V2RuRh3 in No. 10 was studied in DFT-r2SCAN, where its electrons per atom (filled shells, V 3d) equals 3.8, its band centre from the Fermi level (filled shells, V 3d) equals -1.99 eV, its electrons per atom (filled shells, Ru 4d) equals 7.2, its band centre from the Fermi level (filled shells, Ru 4d) equals -3.00 eV, its electrons per atom (filled shells, Rh 4d) equals 8.2 and its band centre from the Fermi level (filled shells, Rh 4d) equals -3.21 eV. AgCuV2O6 in No. 15 was studied in DFT-r2SCAN, where its electrons per atom (filled shells, Ag 4d) equals 9.8, its band centre from the valence band top (filled shells, Ag 4d) equals -2.44 eV, its electrons per atom (filled shells, Cu 3d) equals 9.6, its band centre from the valence band top (filled shells, Cu 3d) equals -0.84 eV, its electrons per atom (filled shells, V 3d) equals 3.0 and its band centre from the valence band top (filled shells, V 3d) equals -5.06 eV.